Computed values

Formula; Space group; System; Method; Plasma energy of the free electrons [eV]
SrCd7P; I4mm; -; r2SCAN, from the optical spectrum; 4.97
CsCu2S2; I4/mmm; -; r2SCAN+rVV10, from the optical spectrum; 2.40
YSbTe; P4/nmm; -; r2SCAN, from the optical spectrum; 4.48
PdTl; P63/mmc; -; r2SCAN, from the optical spectrum; 6.40
Pb5Zn8S8; P3m1; -; r2SCAN, from the optical spectrum; 3.15
Ca2Pb5Sb; P4/mmm; -; r2SCAN, from the optical spectrum; 5.58
CaMgIn2; Fm-3m; wavelength: 555, thickness: 10; PBEsol, from the optical spectrum; 5.06
PdPb2; I4/mcm; -; r2SCAN, from the optical spectrum; 5.84
ZrHSe; R-3m; wavelength: 1064, thickness: 10; r2SCAN, from the optical spectrum; 1.61
MoO2; Pbcn; -; r2SCAN, from the optical spectrum; 1.80
ScAu2; I4/mmm; -; r2SCAN, from the optical spectrum; 4.61
Lu2Ni12P7; P-6; -; r2SCAN, from the optical spectrum; 1.91